DFT results

magnesia, hydrogen–fluorine defect pair (H_i–F_O) | DFT-HSE06 | transition level above valence band (+2/0): 3.70 eV | transition level below conduction band (+2/0): 2.84 eV
BaBi2 (001) (space group P21/m, No. 11), Bi-terminated, with Ba beneath | r2SCAN+rVV10 | tensile surface stress averaged over directions: -0.7 N/m
MgZn2S3 (100) (space group Imm2, No. 44), MgZn2S3-terminated, with MgZn2S3 beneath | DFT-r2SCAN | calculated gap at face: 3.10 eV
wurtzite CdS (space group P63mc), (21-30) surface, ending in CdS over CdS, from the bulk band edges | DFT-HSE06 | ionization potential: 6.7 eV [measured: CdS (P63mc): ionisation energy 7.21 eV]